[r2SCAN with HSE06 band edges] IrSbP (space group P21/c, No. 14), missing antimony atom: zero-phonon line energy E_ZPL for capture of a hole by the defect with charge -1 = 0.76 eV, lattice relaxation energy for hole capture by the -1 charge state = 0.14 eV, mean phonon energy of the q → q + 1 hole-capture transition with q = -1 = 15 meV, lower-bound Huang-Rhys factor for capture of a hole by the defect with charge -1 = 8.9, classical barrier for nonradiative hole capture in charge state -1 = 0.71 eV, PL band maximum ħω_max for radiative capture of a VBM hole in charge state -1 = 0.62 eV
[r2SCAN with HSE06 band edges] beta-beryllium monoxide, missing oxygen atom (remark: further charges may be stable): ZPL of the conduction-band-to-defect transition (initial charge state +1) = 5.04 eV, reorganization energy for electron capture by the q = +1 defect = 1.74 eV, average phonon energy for electron capture in charge state +1 = 92 meV, S (Huang–Rhys, lower bound) for e⁻ capture at q = +1 = 18.8, classical NMP barrier (e⁻ capture, initial charge state +1) = 1.57 eV, peak emission energy Eem for electron capture at charge +1 (if radiative) = 3.31 eV
[r2SCAN+rVV10 with HSE06 band edges] Ag2BeSnSe4 (space group I-4), Sn vacancy (remark: further charges may be stable): ZPL of the conduction-band-to-defect transition (initial charge state +1) = 0.98 eV, reorganization energy for electron capture by the q = +1 defect = 0.35 eV, average phonon energy for electron capture in charge state +1 = 24 meV, classical NMP barrier (e⁻ capture, initial charge state +1) = 0.28 eV, peak emission energy Eem for electron capture at charge +1 (if radiative) = 0.63 eV, FWHM at 300 K of the luminescence from electron capture by a centre of charge +1 = 0.33 eV
[DD-RSH-CAM] YInO3 (space group P63cm), O vacancy, site 6c at 0.31 0 0.1 (remark: further charges may be stable): zero-phonon line energy E_ZPL for capture of a hole by the defect with charge +1 = 3.71 eV, lattice relaxation energy for hole capture by the +1 charge state = 1.15 eV, mean phonon energy of the q → q + 1 hole-capture transition with q = +1 = 51 meV, lower-bound Huang-Rhys factor for capture of a hole by the defect with charge +1 = 22.6, classical barrier for nonradiative hole capture in charge state +1 = 1.43 eV, PL band maximum ħω_max for radiative capture of a VBM hole in charge state +1 = 2.56 eV